DFT results

r2SCAN predicts that AgScSe2 [P3m1] has a volume per atom of 23.9 Å³ per atom.